a free-standing (001) film of 6 cation layers cut from polar orthorhombic (Pca21) ZrO2, polar axis c, with 2 H2O taken up on each face per 27 Å² cell, faces named by its polarization as cut
functional: r2SCAN on r2SCAN+rVV10 geometries
remark: not checked against measurements; the film left that phase as it relaxed, and what it became depends on the search; sensitive to the arrangement of H
electron potential energy in vacuum outside the positive polar surface minus that outside the negative one: -0.34 eV

free-standing (001) slab of polar orthorhombic (Pca21) Hf₀.₅Zr₀.₅O₂ with 6 cation layers, polar axis c, Hf and Zr in alternate planes, in-plane lattice relaxed, with areas as cut, with 1 × (OH⁻ added on the positive face and H⁺ added on the negative face) per 26 Å² cell
functional: LDA on r2SCAN+rVV10 geometries
remark: not checked against measurements; sensitive to the arrangement of H
electron potential energy in vacuum outside the positive polar surface minus that outside the negative one: 0.21 eV